First-principles data

Calculations on the reaction Ti-O + HF → Ti-F + H-O of one molecule with one Ti-O bond in amorphous TiO2 (at one 1.78 Å bond picked for a low transition state, with the attacked Ti bonded to 5 O, and the leaving O to 2 Ti at an angle of 131° to the bond, before the molecule comes) with r2SCAN+rVV10 (remark: a learned potential made the glass) yield a Bader charge on the attacked Ti atom of 2.29 e and a partial charge (Bader) on the leaving O of -1.05 e.